Computed values

Ag3 Ta5 in C2/m, biaxially strained by +0.8% in the (010) plane by PBEsol → DOS within ~0.2 eV of EF 0.848 states/eV per atom, energy difference ΔE with respect to the unstrained lattice 1.858 meV/atom, average in-plane stress (tensile positive) 2.322 GPa
S1 Sb4 Se5 in C2/m by r²SCAN → DOS within ~0.2 eV of EF 0.099 states/eV per atom
1T-ZrTe2 in P-3m1, +3.6% shear strain between [11-20] and [1-100] by LDA → DOS within ~0.2 eV of EF 0.327 states/eV per atom, average Fermi velocity 4.404 10⁵ m/s
Fe1 Ni4 Pt1 in C2/m, shear strain of +5.4% between the [001] and [010] directions by PBEsol → DOS within ~0.2 eV of EF 0.851 states/eV per atom, near-EF spin polarization -55.41 %, largest single-site spin moment (m_max) 2.816 Bohr magnetons, energy difference ΔE with respect to the unstrained lattice 15.06 meV/atom, τ_shear 7.817 GPa
Al1 Fe2 Mn1 in F4̄3m by PBEsol (remark: not the ground state) → DOS within ~0.2 eV of EF 1.091 states/eV per atom, average Fermi velocity 1.812 10⁵ m/s, near-EF spin polarization -37.83 %, arithmetic mean of the Voigt and Reuss shear moduli 45.70 GPa, Hill-averaged Young's modulus 123.2 GPa, c11 141.3 GPa
Cr3 Rh4 in I4/mmm, biaxially strained by -1.5% in the (001) plane by v2-sregTM → DOS within ~0.2 eV of EF 0.933 states/eV per atom
C2 Ge1 P1 Ti4 in P6̄m2, under uniaxial strain of +1% in the [112̄0] direction, other dimensions fixed by PBEsol → DOS within ~0.2 eV of EF 0.387 states/eV per atom, energy difference ΔE with respect to the unstrained lattice 1.186 meV/atom, uniaxial stress (+ tensile, − compressive) 3.057 GPa
Co1 Pd1 Se3 in R3c by TM → DOS within ~0.2 eV of EF 0.665 states/eV per atom
Co1 Ni2 Si4 V2 in P3m1 by PBEsol → DOS within ~0.2 eV of EF 0.597 states/eV per atom, near-EF spin polarization 50.34 %, largest single-site spin moment (m_max) 0.563 Bohr magnetons, spin-orbit-induced magnetic anisotropy energy (positive for an easy axis) -0.002 meV/atom, MCA energy density (+ easy axis, − easy plane) -0.018 MJ/m³, mL (most magnetic element) -0.017 Bohr magnetons
Ir1 Pr1 Si1 in P4/nmm by PBEsol+SOC → DOS within ~0.2 eV of EF 1.992 states/eV per atom, largest single-site spin moment (m_max) 1.920 Bohr magnetons, maximum absolute local orbital moment 1.470 Bohr magnetons
HoNi3B2 in P6/mmm by LDA+U (remark: not the ground state; doubtful) → DOS within ~0.2 eV of EF 0.584 states/eV per atom
Co4 Mo2 Nb1 Ta1 in P4̄m2, biaxially strained by +1% in the (001) plane by PBEsol → DOS within ~0.2 eV of EF 1.315 states/eV per atom, energy difference ΔE with respect to the unstrained lattice 1.167 meV/atom, average in-plane stress (tensile positive) 1.883 GPa
LaLuCu2O5 in Cm by HSE06 → DOS within ~0.2 eV of EF 0.174 states/eV per atom
Se4 Ti1 Zr1 in P2/m by vdW-DF-cx → DOS within ~0.2 eV of EF 0.193 states/eV per atom
TiS2 in P63/mmc by GFN1-xTB (tight binding) (remark: doubtful: it relaxed to a cell whose proportions differ from the given one's by over 8%) → DOS within ~0.2 eV of EF 1.321 states/eV per atom, ΔE relative to C2/m 156.4 meV/atom
NbMo2S4 in C2/m by r²SCAN → DOS within ~0.2 eV of EF 0.360 states/eV per atom
Hf1 N4 Zr3 in C2/m, uniaxial strain ε = +1.5% along [100] by vdW-DF2 → DOS within ~0.2 eV of EF 0.356 states/eV per atom, energy difference ΔE with respect to the unstrained lattice 2.436 meV/atom, uniaxial stress (+ tensile, − compressive) 4.139 GPa
Al4 Ce1 Ga2 Ir1 in P4/mmm by r2SCAN-L → DOS within ~0.2 eV of EF 0.894 states/eV per atom
SnHgSe2 in Cm by WC → DOS within ~0.2 eV of EF 0.229 states/eV per atom, average Fermi velocity 5.509 10⁵ m/s
Se1 Te1 Zr1 in Immm, P = 4.5 GPa by GAM → DOS within ~0.2 eV of EF 0.861 states/eV per atom
Ag in Fm3̄m by LDA → DOS within ~0.2 eV of EF 0.270 states/eV per atom, average Fermi velocity 14.02 10⁵ m/s
Co2Cu4Al in C2/m, -3% biaxial strain in the (001) plane by PBEsol → DOS within ~0.2 eV of EF 0.671 states/eV per atom, largest single-site spin moment (m_max) 0.001 Bohr magnetons, average in-plane stress (tensile positive) -7.790 GPa
Sc3Hf2N4 in R-3m, +0.5% uniaxial strain along [0001] by HSE06 → DOS within ~0.2 eV of EF 0.242 states/eV per atom, energy difference ΔE with respect to the unstrained lattice 0.294 meV/atom, uniaxial stress (+ tensile, − compressive) 1.480 GPa
Al3 Pt2 in P3̄m1, under uniaxial strain of +2% in the [112̄0] direction, other dimensions fixed by EV93 → DOS within ~0.2 eV of EF 0.179 states/eV per atom
Cu1 Sb3 Ti2 in P4̄m2, at the lattice parameters of CuTa₂Sb₃ by r2SCAN+SOC → DOS within ~0.2 eV of EF 0.739 states/eV per atom
Pd3IrGe4 in C2/m, on the lattice of Co3IrGe4 by AM05 → DOS within ~0.2 eV of EF 0.320 states/eV per atom
Al4 Mo1 Ni5 in P4/mmm, biaxially strained by +0.5% in the (001) plane by MVS → DOS within ~0.2 eV of EF 0.605 states/eV per atom
Cu3 Se2 in R32, biaxially strained by +1.2% in the (0001) plane by AM05 → DOS within ~0.2 eV of EF 0.804 states/eV per atom
As2 In4 N1 Sb1 in R3m, under uniaxial strain of -3% in the [0001] direction, other dimensions fixed by PBEsol → DOS within ~0.2 eV of EF 0.121 states/eV per atom, energy difference ΔE with respect to the unstrained lattice 9.389 meV/atom, uniaxial stress (+ tensile, − compressive) -3.725 GPa
Pb1 Ti7 in I4/mmm by SCAN → DOS within ~0.2 eV of EF 1.203 states/eV per atom
Co4 Fe1 Sn5 in P4/mmm, at the lattice parameters of FeCo₄Al₅ by PBEsol → DOS within ~0.2 eV of EF 0.711 states/eV per atom
Nb9 Ta1 in P4/mmm, biaxially strained by -1% in the (001) plane by r²SCAN (remark: doubtful: the k-mesh, or the interpolation on it, may be too coarse) → DOS within ~0.2 eV of EF 1.469 states/eV per atom